Simulation summary

At the r2SCAN+rVV10 level, one O2 molecule on free-standing monolayer 1H-MoS2 with one Mo vacancy (dissociated and chemisorbed) (remark: one such state, which may not be the lowest) shows a largest displacement of an atom of the sheet of 0.51 Å and a net spin moment of 2 μB.